compound & space group & theory & incompressibility [GPa] \\
\hline
Pt$_{3}$IrGe$_{2}$Si$_{2}$ & #6 & PET-OMat-S (machine-learned potential) & 168 \\